orthorhombic BiMoO₄ (Pnc2, orthorhombic)
functional: LDA
near-Fermi-level density of states (DOS, window half-width ≈ 0.4 eV): 0.433 states/eV per atom
DOS spin polarization near EF: 14.71 %
maximum local spin moment: 0.621 μ_B

Ti2MoCu (P4/mmm), (110) surface, 8.9 Å film
functional: HSE06
near-Fermi-level density of states (DOS, window half-width ≈ 0.2 eV): 0.696 states/eV per atom